Compound; Space group; Case; Theory; Result
tetragonal scheelite BiVO4; -; structure relaxed at the r²SCAN level; G₀W₀@r2SCAN; theoretical band gap 3.31 eV
tetragonal V4WPt5; P4/mmm; -; r2SCAN + spin-orbit coupling; "magnetic anisotropy constant -1.78 MJ/m³; magnetic anisotropy energy -0.40 meV per magnetic atom"
FeNpI6; P-31m; -; r2SCAN+U+rVV10; "mean Bader basin volume (Fe) 13.1 Å³; mean Bader basin volume (Np) 21.1 Å³; mean Bader basin volume (I) 46.9 Å³"
tetragonal Ni2PdPt; P4/mmm; -; r2SCAN + spin-orbit coupling; "magnetic anisotropy constant -5.17 MJ/m³; magnetic anisotropy energy -0.84 meV per magnetic atom"
tetragonal CaYMo2O8; I-4; at T = 600 K; r2SCAN+U; "lattice thermal conductivity 1.9 W/(m K); isotopically pure lattice thermal conductivity 1.9 W/(m K); lattice thermal conductivity in 100 nm grains 1.7 W/(m K); lattice thermal diffusivity 0.63 mm²/s; isochoric heat capacity 3.01 MJ/(m³ K); heat capacity weighted anharmonic linewidth percent of frequency 6.4"
LiAlB2O5; C2/c; at 300 K; r²SCAN; frequency below which heat is carried in 100 nm grains (90%) 249 cm-1
Cu2HgGeSeS3; Cm; -; r²SCAN; "field gradient Vzz (Hg) 10.6 ×10²¹ V/m²; field gradient's asymmetry (Hg) 0.45"
cubic Na3Pt4Ge4; I-43m; -; r²SCAN; "field gradient Vzz (Pt) -7.46 ×10²¹ V/m²; field gradient's asymmetry (Pt) 0.00"